- bcc Fe (space group Im-3m), Cd on Fe's site: GGA-PBEsol (remark: the same calculation in RPBE missed its lab check) diagonal component of the isotropic elastic dipole tensor, P11 = P22 = P33 (positive for lattice expansion) 10.3 eV
- zincblende gallium monophosphide (space group F-43m, #216), Ca in an interstitial position (Ca_{i}), in the lowest form on its migration path: HSE (remark: not checked against measurements) principal value of the isotropic elastic dipole tensor, P, for q = +2 and EF = E_VBM (positive = expansive) 14.6 eV
- diamond-cubic germanium (space group Fd-3m, #227), substitutional S atom (SGe), in its lowest form at each charge: DD-r2SCAN principal value of the isotropic elastic dipole tensor, P, for q = +1 and EF = E_VBM (positive = expansive) 2.7 eV
- cubic gallium monoarsenide, vanadium in an interstitial position, in the lowest form on its migration path: GGA-PBEsol (remark: the same calculation in r2SCAN missed its lab check) principal value of the isotropic elastic dipole tensor, P, for q = +2 and EF = E_VBM (positive = expansive) 4.9 eV